{"compound": "chd adsorbed on Ru(0001) precovered with 1.3 dmpd per nm²", "system": "1.59 nm² cell, chd: 1,3-cyclohexadiene, dmpd: 2,4-dimethylpentadienyl", "method": "rev-vdW-DF2", "remark": "this method missed its lab check on clean surfaces", "adsorption energy (negative if bound) [eV]": -2.12}
{"compound": "acetic acid adsorbed on fluorinated anatase TiO2(001), with 4.7 terminal F per nm²", "system": "molecular adsorption, coverage 0.78 nm⁻²", "method": "r2SCAN+rVV10", "remark": "not checked against measurements; the real surface's reconstruction is left out", "adsorption energy (negative if bound) [eV]": -1.45}
{"compound": "BH3 on the (321) surface of molybdenum precovered with 6.3 bromine atoms per nm²", "system": "A = 1.11 nm²", "method": "RPBE//rev-vdW-DF2", "remark": "the same calculation in rev-vdW-DF2 missed its lab check on clean surfaces", "adsorption energy (negative if bound) [eV]": -1.59, "change in adsorption energy from the clean surface (positive if weaker) [eV]": 0.69}
{"compound": "ZrCp(NMe2)3 adsorbed on bare β-Si3N4(0001)", "system": "molecular adsorption, coverage 0.67 nm⁻²", "method": "HSE06-D3//r2SCAN+rVV10", "remark": "not checked against measurements; partly dissociated, with a bond stretched by over 18%; the surface is metastable, as it has a lower form", "adsorption energy (negative if bound) [eV]": -8.21}
{"compound": "NH3 adsorbed on Rh(211) precovered with 1.7 (Cp) per nm²", "system": "1.78 nm² cell", "method": "RPBE//rev-vdW-DF2", "remark": "the same calculation in rev-vdW-DF2 missed its lab check on clean surfaces; the search may have missed a lower arrangement of the layer", "adsorption energy (negative if bound) [eV]": -0.48}
{"compound": "Ti(N(CH3)2)2Cl2 adsorbed on Si-terminated C49-TiSi2(021) (axes a < c < b)", "method": "optB88-vdW//rev-vdW-DF2", "remark": "the same calculation in rev-vdW-DF2 missed its lab check; some starts fell apart, so it may be short-lived", "adsorption energy (negative if bound) [eV]": -1.66, "formation energy (against Ti(s), CH4(g), NH3(g), HCl(g) and H2(g)) [eV]": -1.92}
{"compound": "CH4 adsorbed on bare InAs(110)", "system": "coverage 0.64 per nm², intact", "method": "HSE06-D3//r2SCAN+rVV10", "remark": "the same calculation in r2SCAN+rVV10 missed its lab check", "adsorption energy (negative if bound) [eV]": -0.25}
{"compound": "Si2H6/CH2CHCH2-covered δ-Ni2Si(100) (b < a < c, Ni-terminated, 2.9 CH2CHCH2/nm²)", "system": "A = 1.05 nm²", "method": "r2SCAN+rVV10//rev-vdW-DF2", "remark": "the same calculation in rev-vdW-DF2 missed its lab check on clean surfaces; the layer rearranges into a higher form than its reference, and a lower one may exist; it may split as it lands", "adsorption energy (negative if bound) [eV]": -2.24, "change in adsorption energy from the clean surface (positive if weaker) [eV]": 1.21}
{"compound": "I(ads) on Ir(111) carrying 1.9 preadsorbed hfac ligands per square nanometre", "system": "1.61 nm² cell, hfac: hexafluoroacetylacetonate", "method": "r2SCAN+rVV10//rev-vdW-DF2", "remark": "the same calculation in rev-vdW-DF2 missed its lab check on clean surfaces", "adsorption energy (negative if bound) [eV]": -3.29}
{"compound": "BCl3/Si(111):OH, with each top-layer Si bonded to a single OH", "system": "molecular adsorption, coverage 0.87 nm⁻²", "method": "rev-vdW-DF2//r2SCAN+rVV10", "remark": "not checked against measurements; an idealized termination; a bond of the surface opens", "adsorption energy (negative if bound) [eV]": -1.01}
{"compound": "Pt(MeCp)Me3 adsorbed on aminated monoclinic HfO2(001), with 3.8 bridging NH2 and 3.8 bridging OH per nm²", "system": "molecular adsorption, coverage 0.95 nm⁻²", "method": "r2SCAN+rVV10", "remark": "not checked against measurements; the surface is metastable, as it has a lower form", "adsorption energy (negative if bound) [eV]": -0.71}
{"compound": "Hf(NMe2)4 adsorbed on GaN(0001), with three Cl for every four top Ga atoms", "system": "molecular adsorption, coverage 0.95 nm⁻²", "method": "r2SCAN+rVV10", "remark": "not checked against measurements; the gap nearly closes, so it's sensitive to the cell and method; the slab has an unscreened polarization field", "adsorption energy (negative if bound) [eV]": -0.73}